Computed values

Q: What does r2SCAN + Boltzmann transport with electron-phonon scattering give for B33 HfPt [Cmcm] (setting with a shortest and b longest) (remark: this method missed its lab check on Hall coefficients for a constant mean free path; the lattice has imaginary phonons at 295 K in one or more functionals)?
A: The low-field ordinary Hall constant at 295 K for a field applied along the a direction (positive if hole-like) is -5.09 ×10⁻¹⁰ m³/C, the weak-field ordinary Hall coefficient at 295 K with the magnetic field along the b axis is -4.39 ×10⁻¹⁰ m³/C, the low-field ordinary RH (295 K, H ∥ c) is -3.71 ×10⁻¹⁰ m³/C, the 295 K ordinary Hall coeff. (low field, avg. over directions, − for electrons, + for holes) is -4.40 ×10⁻¹⁰ m³/C and the μ_Hall (295 K, e-ph scattering only, from direction-averaged quantities) is 23 cm²/Vs.

Task: estimate the harmonic transition-state theory on r2SCAN+rVV10//rev-vdW-DF2 result for the reaction Ni(tmeda)Cl2* + SiI3* → Ni(tmeda)Cl* + SiClI3* on Ni-terminated δ-Ni2Si(100) (axes b < a < c) (tmeda: tetramethylethylenediamine) (remark: the same calculation in rev-vdW-DF2 missed its lab check on barriers; close to its periodic image, so may depend on the cell's size; only an estimate, as no saddle converged; further bonds break past the saddle).
Answer: log10 k_fwd (s⁻¹ per site, unit coverages) at 200 °C 1.2, log10 k_fwd (s⁻¹ per site, unit coverages) at 300 °C 3.4, log10 k_fwd (s⁻¹ per site, unit coverages) at 400 °C 4.9 and log10(k_rev/s⁻¹) at 300 °C, per site at unit coverages 4.2

Task: estimate the RPBE on rescaled r2SCAN geometries result for a free-standing (110) slab, 1.87 nm thick, of elemental tantalum [Im-3m] (8-layer slab at 300 K, current in the [001] direction) (remark: not checked against measurements).
Answer: G_ball/W 39.8 G₀/nm, ballistic conductance per unit cross-sectional area 1.63 ×10¹⁵ S/m², ratio of ballistic conductance per cross-sectional area to that of the bulk 0.936 and ratio of electrical conductivity to that of the bulk for a common constant relaxation time 0.838

Q: What does LC-ωPBE-D3(BJ)/SMD//B3LYP-D4 give for the aqueous Si(SiH3)F2-SiH3 + H2O reaction assisted by NH3 (Si–Si cleavage in a cluster model of silicon) (plus 3 explicit H2O, etchant conc. 1 M, proceeding associatively on a path other than the lowest found) (remark: this method missed its lab check)?
A: The Gibbs free energy barrier at 25 °C (largest rise from the reactants or any preceding minimum) is 65.0 kJ/mol.